DFT results

[r2SCAN meta-GGA] Sc3Zn2Al (Cmmm): nearest neighbours (Sc–Zn) = 2.86 Å, nearest neighbours (Sc–Al) = 2.90 Å
[r2SCAN meta-GGA] monoclinic Pd3Ca2As2 (C2/m): nearest neighbours (Pd–As) = 2.54 Å, nearest neighbours (Ca–As) = 2.96 Å
[r²SCAN+rVV10] triclinic C15H14O4 (P-1): nearest neighbours (H–O) = 0.98 Å, nearest neighbours (C–H) = 1.08 Å, nearest neighbours (C–O) = 1.23 Å, nearest neighbours (C–C) = 1.38 Å
[r²SCAN+U] tetragonal NpGaInCl6 (P4_2nm): nearest neighbours (Np–Cl) = 2.60 Å, nearest neighbours (Ga–Cl) = 2.83 Å, nearest neighbours (In–Cl) = 3.09 Å
[r2SCAN meta-GGA] ScHfRh2 (P4/mmm): nearest neighbours (Hf–Rh) = 2.78 Å, nearest neighbours (Sc–Rh) = 2.83 Å
[r²SCAN+U] trigonal NiSr3Ge2O8 (P-3m1): nearest neighbours (Ge–O) = 1.71 Å, nearest neighbours (Ni–O) = 2.07 Å, nearest neighbours (Sr–O) = 2.30 Å
[r2SCAN meta-GGA] Na2Al2ZrS6 (C2/m): nearest neighbours (Al–S) = 2.43 Å, nearest neighbours (Zr–S) = 2.57 Å, nearest neighbours (Na–S) = 2.82 Å
[r2SCAN meta-GGA] orthorhombic Sn4Rh4La3 (Immm): nearest neighbours (Rh–Sn) = 2.71 Å, nearest neighbours (La–Rh) = 3.07 Å
[r2SCAN meta-GGA] rhombohedral Pb8TlCs5 (R-3m): nearest neighbours (Pb–Pb) = 3.04 Å, nearest neighbours (Tl–Pb) = 3.21 Å, nearest neighbours (Cs–Pb) = 3.85 Å
[r2SCAN meta-GGA] tetragonal ZrHfSc (I4mm): nearest neighbours (Hf–Hf) = 3.11 Å, nearest neighbours (Sc–Sc) = 3.11 Å, nearest neighbours (Zr–Zr) = 3.11 Å
[r2SCAN meta-GGA] LaCu3Au2 (P6/mmm): nearest neighbours (Cu–Au) = 2.65 Å, nearest neighbours (La–Au) = 3.10 Å
[r²SCAN+rVV10] BaLaS2F (P4/nmm): nearest neighbours (La–S) = 2.59 Å, nearest neighbours (Ba–F) = 2.62 Å
[r2SCAN meta-GGA] tetragonal AuCuSc2C (P4/mmm): nearest neighbours (Cu–C) = 1.91 Å, nearest neighbours (Sc–C) = 2.27 Å, nearest neighbours (Sc–Au) = 2.96 Å
[r2SCAN meta-GGA] BaSrGa3 (Cmcm): nearest neighbours (Ga–Ga) = 2.49 Å, nearest neighbours (Ba–Ga) = 3.45 Å, nearest neighbours (Sr–Ga) = 3.45 Å
[r²SCAN+rVV10] trigonal RbCs2Sb2Cl9 (P-3m1): nearest neighbours (Sb–Cl) = 2.51 Å, nearest neighbours (Cs–Cl) = 3.71 Å, nearest neighbours (Rb–Cl) = 3.72 Å
[r2SCAN meta-GGA] tetragonal MgLa4Ca (P4/mmm): nearest neighbours (La–Mg) = 3.48 Å, nearest neighbours (La–La) = 3.70 Å, nearest neighbours (Ca–Ca) = 3.84 Å